Calculated properties

ordered Sr0.25Ca0.75 in Pm-3m / BLYP (remark: doubtful: it includes the strain energy of another functional's geometry) / ΔH_mix from the Fm-3m end members Sr and Ca 12.55 meV/atom